Calculated properties

Calculations on Nb3WSe8 (Cm, #8) with r2SCAN+rVV10 yield a formation energy per atom of -0.90 eV atom⁻¹.

Calculations on YNiPt (Imma, #74) with r²SCAN yield a formation energy per atom of -0.86 eV atom⁻¹.